Calculated properties

With DFT-PBEsol, we obtain for (Mg, Zr)-codoped w-GaN with Mg on 25% and Zr on 25% of cation sites (fully relaxed, single Ga₂₄Mg₁₂Zr₁₂N₄₈ SQS, single domain) (remark: the same calculation in r2SCAN+rVV10 missed its lab check) a piezoelectric charge coefficient (d33) of 35.0 pm/V, a piezoelectric charge coefficient (d31) of -12.1 pm/V, a piezoelectric charge coefficient (d15) of -3.9 pm/V and an effective piezoelectric coefficient d33,f of a clamped film along c of 17.77 pm/V.
Calculations on (Ca, Si)-codoped w-GaN with Ca on 16.7% and Si on 16.7% of cation sites (fully relaxed, single Ga₃₂Ca₈Si₈N₄₈ SQS, single domain) with r2SCAN+rVV10 (remark: this method missed its lab check; functionals disagree widely) yield a piezoelectric charge coefficient (d33) of 4.0 pm/V and an effective piezoelectric coefficient d33,f of a clamped film along c of 2.56 pm/V.
Calculations on polar orthorhombic (Pca21) Hf0.5Zr0.5O2 with Ce on 18.8% of the cation sites (stress-free, one quasi-random Hf13Zr13Ce6O64 cell, single domain, axis 1 the long one and 3 along the polarization as counted from fluorite) with r2SCAN+rVV10 (remark: not checked against measurements) yield a piezoelectric charge coefficient (d33) of -2.8 pm/V, a piezoelectric charge coefficient (d31) of -1.2 pm/V, a piezoelectric charge coefficient (d32) of -2.4 pm/V, a piezoelectric charge coefficient (d15) of -1.4 pm/V, a piezoelectric charge coefficient (d24) of 8.7 pm/V and an effective piezoelectric coefficient d33,f of a clamped film along c of -4.09 pm/V.
Calculations on polar orthorhombic (Pca21) Hf0.5Zr0.5O2 with Gd on 18.8% of the cation sites and compensating vacancies on 4.69% of the O sites (stress-free, one quasi-random Hf13Zr13Gd6O61 cell, single domain, axis 1 the long one and 3 along the polarization as counted from fluorite) with DFT-PBEsol (remark: not checked against measurements; the polar phase is strongly distorted; a more distorted form of the stress-free polar phase is lower) yield a piezoelectric charge coefficient (d33) of -1.3 pm/V, a piezoelectric charge coefficient (d31) of 3.6 pm/V, a piezoelectric charge coefficient (d32) of -1.8 pm/V, a piezoelectric charge coefficient (d15) of 1.7 pm/V, a piezoelectric charge coefficient (d24) of 11.6 pm/V and an effective piezoelectric coefficient d33,f of a clamped film along c of -0.91 pm/V.
Calculations on polar o-Hf₀.₅Zr₀.₅O₂ with 12.5% of the cations replaced by Tb and 3.12% of the O sites left vacant as compensation (σ = 0, Hf₁₄Zr₁₄Tb₄O₆₂ SQS (one configuration), monodomain, direction 1 = longest axis, direction 3 = +P defined from the fluorite structure) with DFT (LDA) (remark: not checked against measurements; functionals disagree widely) yield a piezoelectric charge coefficient (d33) of -2.1 pm/V and an effective piezoelectric coefficient d33,f of a clamped film along c of -2.14 pm/V.
Calculations on (Li, P)-codoped w-AlN with Li on 4.17% and P on 4.17% of cation sites (fully relaxed, single Al₄₄Li₂P₂N₄₈ SQS, single domain) with r2SCAN+rVV10 (remark: this method missed its lab check) yield a piezoelectric charge coefficient (d33) of 5.4 pm/V, a piezoelectric charge coefficient (d31) of -2.2 pm/V, a piezoelectric charge coefficient (d15) of -2.6 pm/V and an effective piezoelectric coefficient d33,f of a clamped film along c of 4.17 pm/V.
Calculations on polar orthorhombic (Pca2_1) HfO₂, La on 12.5% of cation sites, Ti on 6.25% of cation sites, compensating O vacancies on 3.12% of O sites (σ = 0, Hf₂₆La₄Ti₂O₆₂ SQS (one configuration), monodomain, direction 1 = longest axis, direction 3 = +P defined from the fluorite structure) with DFT-r2SCAN (remark: not checked against measurements; the polar phase is strongly distorted; uncertain, as one strain is very soft; functionals disagree widely) yield a piezoelectric charge coefficient (d33) of -2.6 pm/V.
Calculations on AlN (wurtzite), Sc content 50% of all cation sites, adjacent basal planes filled in turn by Sc (unstrained single-domain Al₂₄Sc₂₄N₄₈ supercell) with r2SCAN+rVV10 yield a piezoelectric charge coefficient (d33) of 15.0 pm/V, a piezoelectric charge coefficient (d31) of -6.3 pm/V, a piezoelectric charge coefficient (d15) of -4.9 pm/V and an effective piezoelectric coefficient d33,f of a clamped film along c of 7.68 pm/V.
With DFT-PBEsol, we obtain for polar o-ZrO₂ with 12.5% of the cations replaced by Fe and 3.12% of the O sites left vacant as compensation (σ = 0, Zr₂₈Fe₄O₆₂ SQS (one configuration), monodomain, direction 1 = longest axis, direction 3 = +P defined from the fluorite structure) (remark: not checked against measurements) a piezoelectric charge coefficient (d33) of -2.4 pm/V, a piezoelectric charge coefficient (d31) of -1.9 pm/V, a piezoelectric charge coefficient (d32) of -4.9 pm/V, a piezoelectric charge coefficient (d15) of -2.0 pm/V, a piezoelectric charge coefficient (d24) of 11.2 pm/V and an effective piezoelectric coefficient d33,f of a clamped film along c of -4.60 pm/V.
Calculations on (Mg, Si)-codoped w-Al₀.₇₅Sc₀.₂₅N with Mg on 8.33% and Si on 8.33% of cation sites (fully relaxed, single Al₂₈Sc₁₂Si₄Mg₄N₄₈ SQS, single domain) with DFT-PBEsol (remark: the same calculation in r2SCAN+rVV10 missed its lab check) yield a piezoelectric charge coefficient (d33) of 19.3 pm/V, a piezoelectric charge coefficient (d31) of -7.1 pm/V, a piezoelectric charge coefficient (d15) of -3.1 pm/V and an effective piezoelectric coefficient d33,f of a clamped film along c of 11.18 pm/V.
With DFT-HSE06, we obtain for wurtzite GaN with Ca on 8.33% of the cation sites and Hf on 8.33% of the cation sites (stress-free, one quasi-random Ga40Ca4Hf4N48 cell, single domain) (remark: the same calculation in r2SCAN+rVV10 missed its lab check) a piezoelectric charge coefficient (d33) of 5.3 pm/V, a piezoelectric charge coefficient (d31) of -2.3 pm/V, a piezoelectric charge coefficient (d15) of -3.6 pm/V and an effective piezoelectric coefficient d33,f of a clamped film along c of 3.65 pm/V.
With r2SCAN+rVV10, we obtain for (Be, Zr)-codoped w-GaN with Be on 16.7% and Zr on 16.7% of cation sites (fully relaxed, single Ga₃₂Be₈Zr₈N₄₈ SQS, single domain) (remark: this method missed its lab check) a piezoelectric charge coefficient (d33) of 10.6 pm/V, a piezoelectric charge coefficient (d31) of -4.2 pm/V, a piezoelectric charge coefficient (d15) of -2.4 pm/V and an effective piezoelectric coefficient d33,f of a clamped film along c of 6.99 pm/V.
With DFT-HSE06, we obtain for polar orthorhombic (Pca21) Hf0.5Zr0.5O2 with Pb on 6.25% of the cation sites and compensating vacancies on 3.12% of the O sites (stress-free, one quasi-random Hf15Zr15Pb2O62 cell, single domain, axis 1 the long one and 3 along the polarization as counted from fluorite) (remark: not checked against measurements) a piezoelectric charge coefficient (d33) of -1.2 pm/V, a piezoelectric charge coefficient (d31) of -4.4 pm/V, a piezoelectric charge coefficient (d32) of -3.0 pm/V, a piezoelectric charge coefficient (d15) of -4.2 pm/V, a piezoelectric charge coefficient (d24) of 6.1 pm/V and an effective piezoelectric coefficient d33,f of a clamped film along c of -3.28 pm/V.
With DFT-PBEsol, we obtain for HfO₂:Al (Pca2₁, Al on 12.5% of cation sites, 3.12% of O sites vacant for charge balance), dopants filling adjacent (010) cation planes in turn (stress-free Hf₂₈Al₄O₆₂ cell, monodomain, 1 = long axis, 3 = polarization direction with fluorite as the nonpolar reference) (remark: not checked against measurements) a piezoelectric charge coefficient (d33) of -2.9 pm/V, a piezoelectric charge coefficient (d31) of -2.3 pm/V, a piezoelectric charge coefficient (d32) of -1.6 pm/V, a piezoelectric charge coefficient (d15) of -4.9 pm/V, a piezoelectric charge coefficient (d24) of 5.8 pm/V and an effective piezoelectric coefficient d33,f of a clamped film along c of -4.18 pm/V.
Calculations on Si-doped polar orthorhombic (Pca2_1) Hf₀.₅Zr₀.₅O₂ with Si on 3.12% of the cation sites and uncompensated vacancies on 1.56% of the O sites (σ = 0, Zr₁₆Hf₁₅SiO₆₃ SQS (one configuration), monodomain, direction 1 = longest axis, direction 3 = +P defined from the fluorite structure) with DFT-PBEsol (remark: not checked against measurements) yield a piezoelectric charge coefficient (d33) of -1.6 pm/V, a piezoelectric charge coefficient (d31) of -2.6 pm/V, a piezoelectric charge coefficient (d32) of -2.8 pm/V, a piezoelectric charge coefficient (d15) of -2.4 pm/V, a piezoelectric charge coefficient (d24) of 9.1 pm/V and an effective piezoelectric coefficient d33,f of a clamped film along c of -3.26 pm/V.
With DFT (LDA), we obtain for AlN (wurtzite), La content 8.33% of all cation sites, adjacent basal planes filled in turn by La (unstrained single-domain Al₄₄La₄N₄₈ supercell) (remark: the same calculation in r2SCAN+rVV10 missed its lab check) a piezoelectric charge coefficient (d33) of 8.0 pm/V, a piezoelectric charge coefficient (d31) of -3.3 pm/V, a piezoelectric charge coefficient (d15) of -6.7 pm/V and an effective piezoelectric coefficient d33,f of a clamped film along c of 5.65 pm/V.
Calculations on (Zn, Hf)-codoped w-AlN with Zn on 4.17% and Hf on 4.17% of cation sites (fully relaxed, single Al₄₄Zn₂Hf₂N₄₈ SQS, single domain) with r2SCAN+rVV10 (remark: this method missed its lab check) yield a piezoelectric charge coefficient (d33) of 6.3 pm/V, a piezoelectric charge coefficient (d31) of -2.5 pm/V, a piezoelectric charge coefficient (d15) of -2.8 pm/V and an effective piezoelectric coefficient d33,f of a clamped film along c of 4.63 pm/V.
With DFT-r2SCAN, we obtain for polar Pca2₁ Hf₀.₅Zr₀.₅O₂ with cation-site Nb and anion-site N fractions of 6.25% and 3.12% respectively (σ = 0, Hf₁₅Zr₁₅Nb₂O₆₂N₂ SQS (one configuration), monodomain, direction 1 = longest axis, direction 3 = +P defined from the fluorite structure) (remark: not checked against measurements) a piezoelectric charge coefficient (d33) of -1.4 pm/V, a piezoelectric charge coefficient (d31) of -5.3 pm/V, a piezoelectric charge coefficient (d32) of -2.6 pm/V, a piezoelectric charge coefficient (d15) of -4.8 pm/V, a piezoelectric charge coefficient (d24) of 8.7 pm/V and an effective piezoelectric coefficient d33,f of a clamped film along c of -3.57 pm/V.
With DFT-r2SCAN, we obtain for Ge-doped polar orthorhombic (Pca2_1) ZrO₂ with Ge on 3.12% of the cation sites and uncompensated vacancies on 1.56% of the O sites (σ = 0, Zr₃₁GeO₆₃ SQS (one configuration), monodomain, direction 1 = longest axis, direction 3 = +P defined from the fluorite structure) (remark: not checked against measurements) a piezoelectric charge coefficient (d33) of -2.2 pm/V, a piezoelectric charge coefficient (d31) of -3.8 pm/V, a piezoelectric charge coefficient (d32) of -3.3 pm/V, a piezoelectric charge coefficient (d15) of -5.0 pm/V, a piezoelectric charge coefficient (d24) of 8.8 pm/V and an effective piezoelectric coefficient d33,f of a clamped film along c of -4.22 pm/V.
Calculations on polar Pca2₁ ZrO₂ with cation-site Y and anion-site F fractions of 3.12% and 1.56% respectively (σ = 0, Zr₃₁YO₆₃F SQS (one configuration), monodomain, direction 1 = longest axis, direction 3 = +P defined from the fluorite structure) with DFT-PBEsol (remark: not checked against measurements) yield a piezoelectric charge coefficient (d33) of -2.4 pm/V, a piezoelectric charge coefficient (d31) of -2.3 pm/V, a piezoelectric charge coefficient (d32) of -3.0 pm/V, a piezoelectric charge coefficient (d15) of -3.1 pm/V, a piezoelectric charge coefficient (d24) of 9.5 pm/V and an effective piezoelectric coefficient d33,f of a clamped film along c of -4.17 pm/V.
Calculations on wurtzite AlN in which Si replaces 8.33% of the cations and C replaces 8.33% of the anions (fully relaxed, single Al₄₄Si₄C₄N₄₄ SQS, single domain) with DFT-PBEsol (remark: the same calculation in r2SCAN+rVV10 missed its lab check) yield a piezoelectric charge coefficient (d33) of 6.1 pm/V, a piezoelectric charge coefficient (d31) of -2.5 pm/V, a piezoelectric charge coefficient (d15) of -2.9 pm/V and an effective piezoelectric coefficient d33,f of a clamped film along c of 4.61 pm/V.
With DFT-HSE06, we obtain for w-AlN:Gd with Gd at 41.7% of cation sites (fully relaxed, single Al₂₈Gd₂₀N₄₈ SQS, single domain) (remark: the same calculation in r2SCAN+rVV10 missed its lab check) a piezoelectric charge coefficient (d33) of 20.9 pm/V, a piezoelectric charge coefficient (d31) of -9.3 pm/V, a piezoelectric charge coefficient (d15) of -6.2 pm/V and an effective piezoelectric coefficient d33,f of a clamped film along c of 10.12 pm/V.
Calculations on wurtzite AlN with Zn on 33.3% of the cation sites and V on 16.7% of the cation sites (stress-free, one quasi-random Al24Zn16V8N48 cell, single domain) with DFT-HSE06 (remark: the same calculation in r2SCAN+rVV10 missed its lab check) yield a piezoelectric charge coefficient (d33) of 6.8 pm/V, a piezoelectric charge coefficient (d31) of -2.5 pm/V, a piezoelectric charge coefficient (d15) of -1.1 pm/V and an effective piezoelectric coefficient d33,f of a clamped film along c of 4.81 pm/V.
With DFT-HSE06, we obtain for (Ca, Si)-codoped w-AlN with Ca on 4.17% and Si on 4.17% of cation sites (fully relaxed, single Al₄₄Ca₂Si₂N₄₈ SQS, single domain) (remark: the same calculation in r2SCAN+rVV10 missed its lab check) a piezoelectric charge coefficient (d33) of 5.6 pm/V, a piezoelectric charge coefficient (d31) of -2.3 pm/V, a piezoelectric charge coefficient (d15) of -3.0 pm/V and an effective piezoelectric coefficient d33,f of a clamped film along c of 4.17 pm/V.
Calculations on polar orthorhombic (Pca21) Hf0.5Zr0.5O2 with Ga on 3.12% of the cation sites and Ta on 3.12% of the cation sites (stress-free, one quasi-random Hf15Zr15GaTaO64 cell, single domain, axis 1 the long one and 3 along the polarization as counted from fluorite) with DFT-r2SCAN (remark: not checked against measurements) yield a piezoelectric charge coefficient (d33) of -1.7 pm/V, a piezoelectric charge coefficient (d31) of -5.6 pm/V, a piezoelectric charge coefficient (d32) of -2.2 pm/V, a piezoelectric charge coefficient (d15) of -4.6 pm/V, a piezoelectric charge coefficient (d24) of 8.3 pm/V and an effective piezoelectric coefficient d33,f of a clamped film along c of -3.82 pm/V.
Calculations on wurtzite AlN with Zn on 4.17% of the cation sites and O on 4.17% of the anion sites (stress-free, one quasi-random Al46Zn2N46O2 cell, single domain) with DFT (LDA) (remark: the same calculation in r2SCAN+rVV10 missed its lab check) yield a piezoelectric charge coefficient (d33) of 5.9 pm/V, a piezoelectric charge coefficient (d31) of -2.5 pm/V, a piezoelectric charge coefficient (d15) of -3.3 pm/V and an effective piezoelectric coefficient d33,f of a clamped film along c of 4.43 pm/V.
With r2SCAN+rVV10, we obtain for (Mg, Zr)-codoped w-GaN with Mg on 12.5% and Zr on 12.5% of cation sites (fully relaxed, single Ga₃₆Mg₆Zr₆N₄₈ SQS, single domain) (remark: this method missed its lab check) a piezoelectric charge coefficient (d33) of 9.6 pm/V, a piezoelectric charge coefficient (d31) of -3.7 pm/V, a piezoelectric charge coefficient (d15) of -3.5 pm/V and an effective piezoelectric coefficient d33,f of a clamped film along c of 6.42 pm/V.
With DFT (LDA), we obtain for B4 Al₀.₆₇Sc₀.₃₃N with 4.17% As occupancy of the anion site (fully relaxed, single Al₃₂Sc₁₆N₄₆As₂ SQS, single domain) (remark: the same calculation in r2SCAN+rVV10 missed its lab check) a piezoelectric charge coefficient (d33) of 16.5 pm/V, a piezoelectric charge coefficient (d31) of -6.0 pm/V, a piezoelectric charge coefficient (d15) of -3.2 pm/V and an effective piezoelectric coefficient d33,f of a clamped film along c of 9.85 pm/V.
Calculations on polar o-Hf₀.₅Zr₀.₅O₂ with 12.5% of the cations replaced by Yb and 3.12% of the O sites left vacant as compensation (σ = 0, Hf₁₄Zr₁₄Yb₄O₆₂ SQS (one configuration), monodomain, direction 1 = longest axis, direction 3 = +P defined from the fluorite structure) with DFT-HSE06 (remark: not checked against measurements; functionals disagree widely) yield a piezoelectric charge coefficient (d33) of -0.2 pm/V and an effective piezoelectric coefficient d33,f of a clamped film along c of -0.81 pm/V.
Calculations on polar o-ZrO₂ with 6.25% of the cations replaced by Sc and 1.56% of the O sites left vacant as compensation (σ = 0, Zr₃₀Sc₂O₆₃ SQS (one configuration), monodomain, direction 1 = longest axis, direction 3 = +P defined from the fluorite structure) with DFT (LDA) (remark: not checked against measurements) yield a piezoelectric charge coefficient (d33) of -3.1 pm/V, a piezoelectric charge coefficient (d31) of 0.0 pm/V, a piezoelectric charge coefficient (d32) of -3.0 pm/V, a piezoelectric charge coefficient (d15) of -1.5 pm/V, a piezoelectric charge coefficient (d24) of 9.8 pm/V and an effective piezoelectric coefficient d33,f of a clamped film along c of -4.13 pm/V.
With r2SCAN+rVV10, we obtain for (Sr, Ge)-codoped w-GaN with Sr on 16.7% and Ge on 16.7% of cation sites (fully relaxed, single Ga₃₂Sr₈Ge₈N₄₈ SQS, single domain) (remark: this method missed its lab check; linear only in small strains; functionals disagree widely) a piezoelectric charge coefficient (d33) of -3.0 pm/V and an effective piezoelectric coefficient d33,f of a clamped film along c of -3.69 pm/V.
Calculations on wurtzite AlN with Zn on 4.17% of the cation sites and Si on 4.17% of the cation sites (stress-free, one quasi-random Al44Zn2Si2N48 cell, single domain) with DFT (LDA) (remark: the same calculation in r2SCAN+rVV10 missed its lab check) yield a piezoelectric charge coefficient (d33) of 5.7 pm/V, a piezoelectric charge coefficient (d31) of -2.4 pm/V, a piezoelectric charge coefficient (d15) of -3.2 pm/V and an effective piezoelectric coefficient d33,f of a clamped film along c of 4.23 pm/V.